Zn4Al4Mo3O16 (P6_3mc); r²SCAN; volumetric mass density: 5.45 g cm⁻³; energy above the lowest-energy combination of other phases: 48 meV/atom; cohesive energy: 5.47 eV per atom
Zr3FeH8 (Pm-3m); r²SCAN; volumetric mass density: 5.49 g cm⁻³; cohesive energy: 3.78 eV per atom; Fermi-level density of states: 0.304 per eV per atom
CuGa2Ge2P5 (C2); r²SCAN; volumetric mass density: 4.27 g cm⁻³; energy above the lowest-energy combination of other phases: 16 meV/atom; cohesive energy: 3.72 eV per atom
Sc6WO12 (R-3); r²SCAN; volumetric mass density: 4.98 g cm⁻³; energy above the lowest-energy combination of other phases: -10 meV/atom; cohesive energy: 7.05 eV per atom
Y2ON (P-6m2); r²SCAN; volumetric mass density: 5.16 g cm⁻³; energy above the lowest-energy combination of other phases: 190 meV/atom; cohesive energy: 6.39 eV per atom
NaAlSiS4 (I-4); r²SCAN; volumetric mass density: 2.02 g cm⁻³; energy above the lowest-energy combination of other phases: 74 meV/atom
HgSeO2F (P-1); r2SCAN+rVV10; volumetric mass density: 5.82 g cm⁻³; energy above the lowest-energy combination of other phases: 29 meV/atom; cohesive energy: 2.98 eV per atom
CaAgAl2 (R-3m); GGA-PBEsol; volumetric mass density: 4.24 g cm⁻³; Fermi-level density of states: 0.42 per eV per atom